Calculated properties

isolated slab with 5 metal-atom layers built from bulk P21/c ZrO2 in the (111) orientation, with 4 × (O added as a peroxide) on each face per 49 Å² cell
functional: one-shot HSE06 on r²SCAN+rVV10 orbitals and geometries
remark: not checked against measurements; the k-mesh can miss a band edge
ionisation energy (mean of both faces): 8.06 eV
electron affinity (mean of both faces): 3.65 eV
calculated band gap (counting any surface states): 4.42 eV

free-standing (111) slab of polar orthorhombic (Pca21) HfO2 with 2 cation layers, polar axis c, with 1 × (F⁻ added on the positive face and O replaced by F on the negative face) per 45 Å² cell
functional: r²SCAN+rVV10
remark: the same calculation in HSE06 missed its lab check; the k-mesh can miss a band edge
ionisation energy (from the bulk band edge, polarization's positive face): 7.95 eV
ionisation energy (from the bulk band edge, polarization's negative face): 7.31 eV

free-standing (001) slab of polar orthorhombic (Pca21) Hf0.5Zr0.5O2 with 8 cation layers, polar axis c, Hf and Zr in alternate planes, bare, faces named by its polarization as cut
functional: one-shot HSE06 on r²SCAN+rVV10 orbitals and geometries
remark: not checked against measurements; the film left that phase as it relaxed, and what it became depends on the search; the k-mesh can miss a band edge
ionisation energy (polarization's positive face): 8.11 eV
ionisation energy (polarization's negative face): 8.27 eV
electron affinity (polarization's positive face): 2.66 eV
electron affinity (polarization's negative face): 2.82 eV
calculated band gap (counting any surface states): 5.45 eV